## βI-lithium cobalt silicate
r2SCAN+U results
F_vib including zero-point energy at 50 K: 84 meV per atom
F_vib including zero-point energy at 100 K: 83 meV per atom
F_vib including zero-point energy at 200 K: 77 meV per atom
F_vib including zero-point energy at 298 K: 65 meV per atom
F_vib including zero-point energy at 600 K: -4 meV per atom
F_vib including zero-point energy at 1000 K: -149 meV per atom

## monoclinic ordered Sr0.2Ca0.8S [C2/m]
DFT-r2SCAN results
F_vib including zero-point energy at 50 K: 35 meV per atom
F_vib including zero-point energy at 100 K: 33 meV per atom
F_vib including zero-point energy at 200 K: 18 meV per atom
F_vib including zero-point energy at 298 K: -7 meV per atom
F_vib including zero-point energy at 600 K: -127 meV per atom
F_vib including zero-point energy at 1000 K: -346 meV per atom

## hexagonal LaZnAl11O19 [P6_3mc]
DFT-r2SCAN results
F_vib including zero-point energy at 50 K: 88 meV per atom
F_vib including zero-point energy at 100 K: 88 meV per atom
F_vib including zero-point energy at 200 K: 83 meV per atom
F_vib including zero-point energy at 298 K: 74 meV per atom
F_vib including zero-point energy at 600 K: 12 meV per atom
F_vib including zero-point energy at 1000 K: -122 meV per atom

## orthorhombic AgCu4F7 [Imm2]
DFT-r2SCAN results
F_vib including zero-point energy at 50 K: 41 meV per atom
F_vib including zero-point energy at 100 K: 37 meV per atom
F_vib including zero-point energy at 200 K: 19 meV per atom
F_vib including zero-point energy at 298 K: -8 meV per atom
F_vib including zero-point energy at 600 K: -133 meV per atom
F_vib including zero-point energy at 1000 K: -356 meV per atom

## tetragonal LaOTeSe2 [P4/nmm]
DFT-r2SCAN results
F_vib including zero-point energy at 50 K: 30 meV per atom
F_vib including zero-point energy at 100 K: 25 meV per atom
F_vib including zero-point energy at 200 K: 2 meV per atom
F_vib including zero-point energy at 298 K: -31 meV per atom
F_vib including zero-point energy at 600 K: -174 meV per atom
F_vib including zero-point energy at 1000 K: -424 meV per atom

## triclinic GaAsSeS3 [P1]
r2SCAN+rVV10 results
F_vib including zero-point energy at 50 K: 38 meV per atom
F_vib including zero-point energy at 100 K: 34 meV per atom
F_vib including zero-point energy at 200 K: 17 meV per atom
F_vib including zero-point energy at 298 K: -11 meV per atom
F_vib including zero-point energy at 600 K: -138 meV per atom
F_vib including zero-point energy at 1000 K: -364 meV per atom

## triclinic C4H13NO6P2Zn [P-1]
r2SCAN+rVV10 results
F_vib including zero-point energy at 50 K: 207 meV per atom
F_vib including zero-point energy at 100 K: 206 meV per atom
F_vib including zero-point energy at 200 K: 200 meV per atom
F_vib including zero-point energy at 298 K: 191 meV per atom
F_vib including zero-point energy at 600 K: 141 meV per atom
F_vib including zero-point energy at 1000 K: 38 meV per atom

## orthorhombic Sr3VO6 [Cmc2_1]
DFT-r2SCAN results
F_vib including zero-point energy at 50 K: 57 meV per atom
F_vib including zero-point energy at 100 K: 54 meV per atom
F_vib including zero-point energy at 200 K: 41 meV per atom
F_vib including zero-point energy at 298 K: 20 meV per atom
F_vib including zero-point energy at 600 K: -84 meV per atom
F_vib including zero-point energy at 1000 K: -278 meV per atom

## Fe2P-type barium chloride
r2SCAN+rVV10 results
F_vib including zero-point energy at 50 K: 22 meV per atom
F_vib including zero-point energy at 100 K: 16 meV per atom
F_vib including zero-point energy at 200 K: -9 meV per atom
F_vib including zero-point energy at 298 K: -45 meV per atom
F_vib including zero-point energy at 600 K: -202 meV per atom
F_vib including zero-point energy at 1000 K: -470 meV per atom

## Ni3CoF8 [C222]
r2SCAN+U results
F_vib including zero-point energy at 50 K: 52 meV per atom
F_vib including zero-point energy at 100 K: 51 meV per atom
F_vib including zero-point energy at 200 K: 40 meV per atom
F_vib including zero-point energy at 298 K: 21 meV per atom
F_vib including zero-point energy at 600 K: -76 meV per atom
F_vib including zero-point energy at 1000 K: -262 meV per atom

## KPb2Br5 [I4/mcm]
r2SCAN+rVV10 results
F_vib including zero-point energy at 50 K: 13 meV per atom
F_vib including zero-point energy at 100 K: 3 meV per atom
F_vib including zero-point energy at 200 K: -32 meV per atom
F_vib including zero-point energy at 298 K: -80 meV per atom
F_vib including zero-point energy at 600 K: -270 meV per atom
F_vib including zero-point energy at 1000 K: -582 meV per atom

## monoclinic LaBiSe3 [P2_1/m]
r2SCAN+rVV10 results
F_vib including zero-point energy at 50 K: 19 meV per atom
F_vib including zero-point energy at 100 K: 12 meV per atom
F_vib including zero-point energy at 200 K: -15 meV per atom
F_vib including zero-point energy at 298 K: -55 meV per atom
F_vib including zero-point energy at 600 K: -221 meV per atom
F_vib including zero-point energy at 1000 K: -500 meV per atom

## CuSO4 [P21/m]
r2SCAN+rVV10 results
F_vib including zero-point energy at 50 K: 88 meV per atom
F_vib including zero-point energy at 100 K: 86 meV per atom
F_vib including zero-point energy at 200 K: 76 meV per atom
F_vib including zero-point energy at 298 K: 60 meV per atom
F_vib including zero-point energy at 600 K: -22 meV per atom
F_vib including zero-point energy at 1000 K: -183 meV per atom

## orthorhombic LaPtAl [Pnma]
DFT-r2SCAN results
F_vib including zero-point energy at 50 K: 25 meV per atom
F_vib including zero-point energy at 100 K: 19 meV per atom
F_vib including zero-point energy at 200 K: -5 meV per atom
F_vib including zero-point energy at 298 K: -41 meV per atom
F_vib including zero-point energy at 600 K: -194 meV per atom
F_vib including zero-point energy at 1000 K: -456 meV per atom

## hexagonal AgCuSc2O4 [P-6m2]
DFT-r2SCAN results
F_vib including zero-point energy at 50 K: 60 meV per atom
F_vib including zero-point energy at 100 K: 57 meV per atom
F_vib including zero-point energy at 200 K: 46 meV per atom
F_vib including zero-point energy at 298 K: 27 meV per atom
F_vib including zero-point energy at 600 K: -70 meV per atom
F_vib including zero-point energy at 1000 K: -254 meV per atom

## trigonal Li2BaMnV2O8 [P-3]
r2SCAN+U results
F_vib including zero-point energy at 50 K: 70 meV per atom
F_vib including zero-point energy at 100 K: 69 meV per atom
F_vib including zero-point energy at 200 K: 59 meV per atom
F_vib including zero-point energy at 298 K: 43 meV per atom
F_vib including zero-point energy at 600 K: -44 meV per atom
F_vib including zero-point energy at 1000 K: -212 meV per atom

## orthorhombic AgPd2(PO4)2 [Fddd]
DFT-r2SCAN results
F_vib including zero-point energy at 50 K: 82 meV per atom
F_vib including zero-point energy at 100 K: 80 meV per atom
F_vib including zero-point energy at 200 K: 71 meV per atom
F_vib including zero-point energy at 298 K: 55 meV per atom
F_vib including zero-point energy at 600 K: -26 meV per atom
F_vib including zero-point energy at 1000 K: -187 meV per atom

## monoclinic osmium trioxide difluoride [P2_1/c]
r2SCAN+rVV10 results
F_vib including zero-point energy at 50 K: 73 meV per atom
F_vib including zero-point energy at 100 K: 71 meV per atom
F_vib including zero-point energy at 200 K: 59 meV per atom
F_vib including zero-point energy at 298 K: 40 meV per atom
F_vib including zero-point energy at 600 K: -53 meV per atom
F_vib including zero-point energy at 1000 K: -230 meV per atom

## tetragonal BeCdSi2P4 [I-4]
DFT-r2SCAN results
F_vib including zero-point energy at 50 K: 58 meV per atom
F_vib including zero-point energy at 100 K: 56 meV per atom
F_vib including zero-point energy at 200 K: 46 meV per atom
F_vib including zero-point energy at 298 K: 29 meV per atom
F_vib including zero-point energy at 600 K: -64 meV per atom
F_vib including zero-point energy at 1000 K: -244 meV per atom

## triclinic PrMnGeO5 [P-1]
r2SCAN+U results
F_vib including zero-point energy at 50 K: 68 meV per atom
F_vib including zero-point energy at 100 K: 67 meV per atom
F_vib including zero-point energy at 200 K: 58 meV per atom
F_vib including zero-point energy at 298 K: 41 meV per atom
F_vib including zero-point energy at 600 K: -44 meV per atom
F_vib including zero-point energy at 1000 K: -213 meV per atom

## monoclinic USb2O6 [C2/m]
r2SCAN+rVV10 results
F_vib including zero-point energy at 50 K: 60 meV per atom
F_vib including zero-point energy at 100 K: 58 meV per atom
F_vib including zero-point energy at 200 K: 45 meV per atom
F_vib including zero-point energy at 298 K: 25 meV per atom
F_vib including zero-point energy at 600 K: -75 meV per atom
F_vib including zero-point energy at 1000 K: -263 meV per atom

## monoclinic Sr2AuP [P2_1/m]
r2SCAN+rVV10 results
F_vib including zero-point energy at 50 K: 21 meV per atom
F_vib including zero-point energy at 100 K: 14 meV per atom
F_vib including zero-point energy at 200 K: -13 meV per atom
F_vib including zero-point energy at 298 K: -52 meV per atom
F_vib including zero-point energy at 600 K: -215 meV per atom
F_vib including zero-point energy at 1000 K: -490 meV per atom

## monoclinic BaZr2O5 [C2/m]
DFT-r2SCAN results
F_vib including zero-point energy at 50 K: 58 meV per atom
F_vib including zero-point energy at 100 K: 56 meV per atom
F_vib including zero-point energy at 200 K: 44 meV per atom
F_vib including zero-point energy at 298 K: 24 meV per atom
F_vib including zero-point energy at 600 K: -75 meV per atom
F_vib including zero-point energy at 1000 K: -263 meV per atom

## tetragonal Ba2ZnSe2F2 [P-4m2]
DFT-r2SCAN results
F_vib including zero-point energy at 50 K: 27 meV per atom
F_vib including zero-point energy at 100 K: 22 meV per atom
F_vib including zero-point energy at 200 K: 1 meV per atom
F_vib including zero-point energy at 298 K: -32 meV per atom
F_vib including zero-point energy at 600 K: -177 meV per atom
F_vib including zero-point energy at 1000 K: -428 meV per atom

## triclinic Ca(HSeO3)2·H2O [P-1]
DFT-r2SCAN results
F_vib including zero-point energy at 50 K: 135 meV per atom
F_vib including zero-point energy at 100 K: 133 meV per atom
F_vib including zero-point energy at 200 K: 124 meV per atom
F_vib including zero-point energy at 298 K: 109 meV per atom
F_vib including zero-point energy at 600 K: 34 meV per atom
F_vib including zero-point energy at 1000 K: -112 meV per atom

## tetragonal tristrontium aluminate [I4/mmm]
DFT-r2SCAN results
F_vib including zero-point energy at 50 K: 64 meV per atom
F_vib including zero-point energy at 100 K: 63 meV per atom
F_vib including zero-point energy at 200 K: 54 meV per atom
F_vib including zero-point energy at 298 K: 38 meV per atom
F_vib including zero-point energy at 600 K: -48 meV per atom
F_vib including zero-point energy at 1000 K: -218 meV per atom

## cubic NiPS [P2_13]
DFT-r2SCAN results
F_vib including zero-point energy at 50 K: 49 meV per atom
F_vib including zero-point energy at 100 K: 48 meV per atom
F_vib including zero-point energy at 200 K: 38 meV per atom
F_vib including zero-point energy at 298 K: 19 meV per atom
F_vib including zero-point energy at 600 K: -79 meV per atom
F_vib including zero-point energy at 1000 K: -267 meV per atom

## monoclinic Na2BeB2O5 [C2/c]
DFT-r2SCAN results
F_vib including zero-point energy at 50 K: 103 meV per atom
F_vib including zero-point energy at 100 K: 102 meV per atom
F_vib including zero-point energy at 200 K: 95 meV per atom
F_vib including zero-point energy at 298 K: 82 meV per atom
F_vib including zero-point energy at 600 K: 14 meV per atom
F_vib including zero-point energy at 1000 K: -126 meV per atom

## monoclinic nickel thiophosphate [C2/m]
r2SCAN+rVV10 results
F_vib including zero-point energy at 50 K: 50 meV per atom
F_vib including zero-point energy at 100 K: 48 meV per atom
F_vib including zero-point energy at 200 K: 36 meV per atom
F_vib including zero-point energy at 298 K: 15 meV per atom
F_vib including zero-point energy at 600 K: -89 meV per atom
F_vib including zero-point energy at 1000 K: -284 meV per atom

## tetragonal EuNi2As2 [I4/mmm]
DFT-r2SCAN results
F_vib including zero-point energy at 50 K: 26 meV per atom
F_vib including zero-point energy at 100 K: 21 meV per atom
F_vib including zero-point energy at 200 K: -1 meV per atom
F_vib including zero-point energy at 298 K: -34 meV per atom
F_vib including zero-point energy at 600 K: -180 meV per atom
F_vib including zero-point energy at 1000 K: -433 meV per atom

## CaHfV2O8 [I-4m2]
DFT-r2SCAN results
F_vib including zero-point energy at 50 K: 74 meV per atom
F_vib including zero-point energy at 100 K: 72 meV per atom
F_vib including zero-point energy at 200 K: 64 meV per atom
F_vib including zero-point energy at 298 K: 48 meV per atom
F_vib including zero-point energy at 600 K: -35 meV per atom
F_vib including zero-point energy at 1000 K: -200 meV per atom

## hexagonal strontium metaantimonate [P6_3/mcm]
DFT-r2SCAN results
F_vib including zero-point energy at 50 K: 70 meV per atom
F_vib including zero-point energy at 100 K: 68 meV per atom
F_vib including zero-point energy at 200 K: 59 meV per atom
F_vib including zero-point energy at 298 K: 43 meV per atom
F_vib including zero-point energy at 600 K: -42 meV per atom
F_vib including zero-point energy at 1000 K: -209 meV per atom